DFT results

When SiC (β, cubic, F-43m) is measured, the formation enthalpy is -65.3 kJ/mol (298 K). Calculations on SiC (space group P63/mmc) with DFT (PBE) yield a formation energy per atom of 0.51 eV atom⁻¹.